HSE06 gives a vacant O site with nitrogen introduced, located close to where amorphous Al2O3 meets the (001) face of bixbyite In2O3 (4.7 Å into the bixbyite In2O3 from interface 1) (remark: one site in one model; the defect moves or rebonds away from this site; includes a wider rearrangement of the stack; this method missed its lab check) a charge-transition level (+4/+2) above the valence band edge of bixbyite In2O3 of 1.51 eV. HSE06 gives P on Si's site next to interstitial H in α-quartz SiO2 (P3221) (net spin 0 μB at charge +2 and 1 μB at charge +1) (remark: it has rearranged away from the named sites; one charge is never the lowest (negative U); the pair isn't bound at some charges; one vibration describes it poorly; such values missed their lab check) a Huang–Rhys factor in charge state +2, starting from the geometry of charge state +1 of 68, an effective harmonic phonon energy of the q = +2 potential energy curve in the +2/+1 configuration coordinate diagram of 66 meV and an effective harmonic phonon energy of the q = +1 potential energy curve in the +2/+1 configuration coordinate diagram of 39 meV.